Computed values

SCAN gives AlNbC2 (P3m1) (on the lattice of AlVC2) a density of states N(E) averaged over approximately E_F ± 0.4 eV of 0.159 states/eV per atom.
PBE gives SiO2 (P6_222) (+3% biaxial strain in the (10-10) plane) a CBM effective mass of 1.57 m₀. Measurements on SiO2 (amorphous) find an electron mass of 0.5 m_e (film, tunnelling effective mass, thermally grown thin oxide, Fowler-Nordheim tunnelling).
PET-MAD-S 1.6 (machine-learned potential) gives gray tin (Sn) an empirical-model Hv of 2.883 GPa, an isotropic aggregate V_P of 3.388 km s⁻¹, a polycrystalline transverse sound velocity of 1.858 km s⁻¹ and a Debye temperature from elastic constants of 187.4 K. Experimentally, it has a Debye temperature of 210 K (gray, calorimetric, low-temperature limit). Experimentally, Sn (I41/amd) has a Vickers hardness of 0.05 GPa and a transverse speed of sound of 1.67 km/s (293 K, isotropic solid). Experimentally, Sn (phase not stated) has a longitudinal speed of sound of 3.32 km/s (plate (bulk) velocity).
GFN1-xTB (tight binding) predicts that GeSi3C3Sn (Pmm2) (+1.5% uniaxial strain along [100]) has a mean atomic volume of 13.8 Å3/atom.
Stillinger-Weber (force field) gives CdHgZnTe3 (Imm2) a mean atomic volume of 31.9 Å3/atom.
PBE+U predicts that CsMgMnF6 (Imma) has a highest spin magnetic moment among all atomic sites of 3.810 μB.
PBEsol predicts that Sn2WSiO8 (R3m) has an E_f of -1.84 eV atom⁻¹.
LDA gives TaSi3C2Ge2 (P3m1) a density of states N(E) averaged over approximately E_F ± 0.2 eV of 0.221 states/eV per atom.